Cu2GeSe2S [Cc] by HSE06 -> theoretical smallest direct band-gap energy E<sub>g</sub>,dir 0.66 eV
orthorhombic HgCd<sub>2</sub>Se<sub>2</sub>S [Imm2] by HSE06 -> theoretical smallest direct band-gap energy E<sub>g</sub>,dir 1.09 eV, theoretical band gap with SOC 1.01 eV
monoclinic CaY<sub>2</sub>Te<sub>4</sub> [P2/m] by HSE06 -> theoretical smallest direct band-gap energy E<sub>g</sub>,dir 1.23 eV, theoretical band gap with SOC 0.92 eV
monoclinic bismuth tetroxide (BiO<sub>2</sub>) [C2/c] by HSE06 -> theoretical smallest direct band-gap energy E<sub>g</sub>,dir 2.12 eV [lab value: optical gap = 2.0 eV (monoclinic, powder, UV-Vis diffuse reflectance)]
tetragonal LaMoO<sub>4</sub> [I4<sub>1</sub>/a] by PBEsol -> theoretical smallest direct band-gap energy E<sub>g</sub>,dir 0.16 eV
rhombohedral K<sub>2</sub>Pb(SeO<sub>4</sub>)<sub>2</sub> [R-3m] by HSE06 -> theoretical smallest direct band-gap energy E<sub>g</sub>,dir 5.76 eV, theoretical band gap with SOC 4.95 eV
orthorhombic Sc<sub>11</sub>Ga<sub>20</sub>NbO<sub>48</sub> [F222] by HSE06 -> theoretical smallest direct band-gap energy E<sub>g</sub>,dir 2.29 eV
orthorhombic CaH(BH<sub>4</sub>) [Pmn2<sub>1</sub>] by HSE06 -> theoretical smallest direct band-gap energy E<sub>g</sub>,dir 4.95 eV
trigonal Ca<sub>5</sub>Nb<sub>4</sub>O<sub>15</sub> [P-3c1] by HSE06 -> theoretical smallest direct band-gap energy E<sub>g</sub>,dir 4.25 eV, theoretical band gap with SOC 4.22 eV
rhombohedral Pb<sub>3</sub>CdSe<sub>4</sub> [R-3m] by HSE06 -> theoretical smallest direct band-gap energy E<sub>g</sub>,dir 0.93 eV, theoretical band gap with SOC 0.50 eV
Hf3ZrO8 [I-42m] by HSEsol -> theoretical smallest direct band-gap energy E<sub>g</sub>,dir 6.05 eV, theoretical density 9.67 g cm⁻³, formation energy with respect to competing phases 37 meV per atom
Rb2HgSnTe4 [I-42m, tetragonal] by HSE06 -> theoretical smallest direct band-gap energy E<sub>g</sub>,dir 1.78 eV, theoretical band gap with SOC 1.15 eV, theoretical density 5.49 g cm⁻³, formation energy with respect to competing phases -6 meV per atom